Computed values

compound  case  theory  mean Born effective charge of Ga (perpendicular to c) [e]  mean Born effective charge of Ga (along c) [e]  mean Born effective charge of Be (perpendicular to c) [e]  mean Born effective charge of Be (along c) [e]  mean Born effective charge of Si (perpendicular to c) [e]  mean Born effective charge of Si (along c) [e]
GaN (wurtzite), Be content 4.17% and Si content 4.17% of cation sites  0 GPa, Ga44Be2Si2N48 quasirandom supercell, single configuration  r2SCAN+rVV10  2.63  2.76  1.85  1.97  3.11  3.20